Calculated properties

| compound | system | method | result |
|---|---|---|---|
| Mg/Sn co-doped rocksalt GaN with 8.33% Mg and 8.33% Sn on the cation sites | fully relaxed, single Ga$_{40}$Mg$_{4}$Sn$_{4}$N$_{48}$ SQS | r2SCAN+rVV10 | effective coordination number around Ga 5.9; d$_{mean}$(Ga), bond length 2.113 Å; effective coordination number around Sn 6.0; d$_{mean}$(Sn), bond length 2.153 Å; effective coordination number around Mg 5.9; d$_{mean}$(Mg), bond length 2.195 Å |
| layered hexagonal (held flat) GaN with Mg on 8.33% of the cation sites and Ta on 4.17% of the cation sites | stress-free, one quasi-random Ga42Mg4Ta2N48 cell | r2SCAN+rVV10 | effective coordination number around Ga 3.6; d$_{mean}$(Ga), bond length 1.949 Å; effective coordination number around Mg 4.2; d$_{mean}$(Mg), bond length 2.083 Å; effective coordination number around Ta 4.2; d$_{mean}$(Ta), bond length 1.982 Å |
| beryllium- and zirconium-codoped wurtzite GaN, with 25% and 25% of cation sites occupied, respectively | fully relaxed, single Ga$_{24}$Be$_{12}$Zr$_{12}$N$_{48}$ SQS | r2SCAN+rVV10 | effective coordination number around Ga 3.9; d$_{mean}$(Ga), bond length 1.948 Å; effective coordination number around Be 3.5; d$_{mean}$(Be), bond length 1.772 Å; effective coordination number around Zr 4.2; d$_{mean}$(Zr), bond length 2.087 Å |
| B3-type GaN with cation-site occupancies of 4.17% Be and 4.17% Ge | fully relaxed, single Ga$_{44}$Be$_{2}$Ge$_{2}$N$_{48}$ SQS | r2SCAN+rVV10 | effective coordination number around Ga 4.0; d$_{mean}$(Ga), bond length 1.942 Å; effective coordination number around Ge 4.0; d$_{mean}$(Ge), bond length 1.875 Å; effective coordination number around Be 3.9; d$_{mean}$(Be), bond length 1.816 Å |
| zinc blende GaN with Mg on 4.17% of the cation sites and Sn on 4.17% of the cation sites | stress-free, one quasi-random Ga44Mg2Sn2N48 cell | r2SCAN+rVV10 | effective coordination number around Ga 4.0; d$_{mean}$(Ga), bond length 1.947 Å; effective coordination number around Sn 4.0; d$_{mean}$(Sn), bond length 2.049 Å; effective coordination number around Mg 4.0; d$_{mean}$(Mg), bond length 2.034 Å |
| (Ga, V) co-doped monoclinic HfO$_{2}$ (P21/c) with 9.38% Ga and 9.38% V on the cation sites | fully relaxed, single Hf$_{26}$Ga$_{3}$V$_{3}$O$_{64}$ SQS | r2SCAN+rVV10 | effective coordination number around Ga 4.9; d$_{mean}$(Ga), bond length 1.950 Å; effective coordination number around Hf 6.4; d$_{mean}$(Hf), bond length 2.110 Å; effective coordination number around V 4.4; d$_{mean}$(V), bond length 1.807 Å |
| zinc blende GaN with Be on 12.5% of the cation sites and Ge on 12.5% of the cation sites | stress-free, one quasi-random Ga36Be6Ge6N48 cell | r2SCAN+rVV10 | effective coordination number around Ga 4.0; d$_{mean}$(Ga), bond length 1.937 Å; effective coordination number around Ge 4.0; d$_{mean}$(Ge), bond length 1.872 Å; effective coordination number around Be 3.9; d$_{mean}$(Be), bond length 1.804 Å |
| B3-type GaN with cation-site occupancies of 16.7% Sr and 16.7% Hf | fully relaxed, single Ga$_{32}$Sr$_{8}$Hf$_{8}$N$_{48}$ SQS | r2SCAN+rVV10 | effective coordination number around Ga 3.9; d$_{mean}$(Ga), bond length 1.967 Å; effective coordination number around Hf 4.1; d$_{mean}$(Hf), bond length 2.059 Å; effective coordination number around Sr 4.0; d$_{mean}$(Sr), bond length 2.429 Å |
| Mg/Sn co-doped rocksalt GaN with 16.7% Mg and 16.7% Sn on the cation sites | fully relaxed, single Ga$_{32}$Mg$_{8}$Sn$_{8}$N$_{48}$ SQS | r2SCAN+rVV10 | effective coordination number around Ga 5.8; d$_{mean}$(Ga), bond length 2.121 Å; effective coordination number around Sn 6.0; d$_{mean}$(Sn), bond length 2.164 Å; effective coordination number around Mg 5.9; d$_{mean}$(Mg), bond length 2.201 Å |